Simulation summary

DFT-LDA predicts that Hf₂TiN₃ (C2/m) (-3% uniaxial strain along [001]) has a density of states within about 0.4 eV of the Fermi level of 0.334 states/eV per atom.